- Co3Pt (space group R-3m, No. 166): r2SCAN volume 12.0 Å³/atom
- SrBiSe2F (space group P4/nmm, No. 129): HSE06+D3 volume 24.0 Å³/atom
- W2OsB2 (space group Pnnm, No. 58): r2SCAN volume 11.2 Å³/atom
- Mn3NTe (space group Pm-3m, No. 221): r2SCAN volume 15.1 Å³/atom